DFT results

r2SCAN on HSE06 geometries gives an Al–Zn defect pair (AlGa–ZnGa) in beta-Ga$_2$O$_3$ [C2/m, #12] (charge 0, spin 1/2, on the Ga site with 4 O at a mean 1.84 Å and the Ga site with 6 O at a mean 2.00 Å, about C1 symmetry, nucleus: Ga with 6 O at 1.93 to 2.09 Å, 3.43 Å from the atom with the most spin) (remark: the isotropic part lacks core polarization; in a test radical the isotropic part was over 25% off the all-electron value) a Fermi contact term for ⁶⁹Ga of -20.0 MHz and a b(⁶⁹Ga) (axial hf term, A∥ = a + 2b) of 0.40 MHz.
r2SCAN on HSE06 geometries gives P on N's site next to interstitial Be in wurtzite GaN [P63mc] (charge +1, spin 1/2, about Cs symmetry, nucleus: Ga with 4 N at 1.93 to 2.02 Å, 3.74 Å from the atom with the most spin, mean of 2 alike) (remark: this charge is never the stable one; the isotropic part lacks core polarization; in a test radical the isotropic part was over 25% off the all-electron value) a Fermi contact term for ⁶⁹Ga of 77.3 MHz and a b(⁶⁹Ga) (axial hf term, A∥ = a + 2b) of 2.41 MHz.
PBEsol on HSE06 geometries predicts that Ti replacing Ga (TiGa) in gallium arsenide (GaAs) (charge -1, spin 1, about Td symmetry, nucleus: Ga with 4 As at 2.42 to 2.47 Å, 4.03 Å from the atom with the most spin, mean of 12 alike) (remark: the isotropic part lacks core polarization) has a Fermi contact term for ⁶⁹Ga of 81.4 MHz and a b(⁶⁹Ga) (axial hf term, A∥ = a + 2b) of 0.86 MHz.
DFT-HSE06 predicts that a Cd–O defect pair (CdGa–OP) in gallium phosphide (GaP) (charge -1, spin 1/2, about C3v symmetry, nucleus: Ga with 1 O at 2.05 Å and 3 P at 2.38 to 2.40 Å, with the most spin, mean of 3 alike) (remark: this charge is never the stable one; probably depends on the cell's size; the isotropic part lacks core polarization) has a Fermi contact term for ⁶⁹Ga of 651 MHz and a b(⁶⁹Ga) (axial hf term, A∥ = a + 2b) of 18.0 MHz.